baddeleyite (zirconia), silver-for-zirconium substitution, ground-state structure at each charge state q by HSE06 (remark: not checked against measurements) -> lowest eigenvalue of the elastic dipole tensor in charge state -1, with the Fermi level at the VBM (positive for lattice expansion) -0.8 eV, elastic dipole tensor, middle principal component, q = -1, E$_F$ at VBM, positive if the defect expands the lattice 4.8 eV, largest elastic dipole eigenvalue at charge -1, Fermi energy at the valence-band maximum (positive if the lattice expands) 10.9 eV
2H-aluminum nitride, nitrogen vacancy defect complexed with a silicon-for-aluminum substitution, ground-state structure at each charge state q by HSE06 (remark: not checked against measurements) -> lowest eigenvalue of the elastic dipole tensor in charge state -1, with the Fermi level at the VBM (positive for lattice expansion) -7.7 eV, elastic dipole tensor, middle principal component, q = -1, E$_F$ at VBM, positive if the defect expands the lattice 0.2 eV, largest elastic dipole eigenvalue at charge -1, Fermi energy at the valence-band maximum (positive if the lattice expands) 3.3 eV
diamond cubic silicon (Fd$\bar{3}$m, no. 227), substitutional oxygen, ground-state structure at each charge state q by HSE06 -> lowest principal value of the force dipole tensor at defect charge q = 0 (positive when it dilates the crystal) -16.9 eV, middle principal value of the elastic dipole tensor P$_{ij}$ at q = 0 (positive = expands the crystal) -15.3 eV, highest principal component of the elastic dipole tensor, P$_{max}$ (charge state 0, positive for expansion of the host) 3.3 eV
InGaZnO4 (P2/m), Sn on In's site next to a vacancy of Ga, with its cations ordered, in its lowest form at each charge by HSE06 (remark: the supercell may bias an open shell's anisotropy; not checked against measurements) -> lowest eigenvalue of the elastic dipole tensor in charge state -1, with the Fermi level at the VBM (positive for lattice expansion) 2.0 eV, elastic dipole tensor, middle principal component, q = -1, E$_F$ at VBM, positive if the defect expands the lattice 4.7 eV, largest elastic dipole eigenvalue at charge -1, Fermi energy at the valence-band maximum (positive if the lattice expands) 7.0 eV
B20 cobalt monosilicide, indium-for-silicon substitution by RPBE (remark: not checked against measurements) -> lowest eigenvalue of the elastic dipole tensor (positive for lattice expansion) 12.3 eV, intermediate eigenvalue of the elastic dipole tensor (positive for lattice expansion) 12.3 eV, highest principal component of the elastic dipole tensor, P$_{max}$ (positive for expansion of the host) 18.0 eV
m-hafnium oxide, nickel-for-hafnium substitution, ground-state structure at each charge state q by r2SCAN (remark: the spin is unsure; the supercell may bias an open shell's anisotropy; not checked against measurements) -> lowest eigenvalue of the elastic dipole tensor in charge state -1, with the Fermi level at the VBM (positive for lattice expansion) -9.1 eV, elastic dipole tensor, middle principal component, q = -1, E$_F$ at VBM, positive if the defect expands the lattice -1.3 eV, largest elastic dipole eigenvalue at charge -1, Fermi energy at the valence-band maximum (positive if the lattice expands) 0.8 eV
HZO (Pc, no. 7), interstitial oxygen complexed with a silicon-for-hafnium substitution, ordered phase of the alloy, minimum-energy defect configuration at each q by r2SCAN (remark: not checked against measurements) -> lowest principal value of the force dipole tensor at defect charge q = 0 (positive when it dilates the crystal) -1.6 eV, middle principal value of the elastic dipole tensor P$_{ij}$ at q = 0 (positive = expands the crystal) 5.2 eV, highest principal component of the elastic dipole tensor, P$_{max}$ (charge state 0, positive for expansion of the host) 14.2 eV
C16 copper dialuminide, hafnium-for-aluminum substitution by r2SCAN (remark: not checked against measurements) -> lowest eigenvalue of the elastic dipole tensor (positive for lattice expansion) -0.3 eV, intermediate eigenvalue of the elastic dipole tensor (positive for lattice expansion) 3.9 eV, highest principal component of the elastic dipole tensor, P$_{max}$ (positive for expansion of the host) 9.4 eV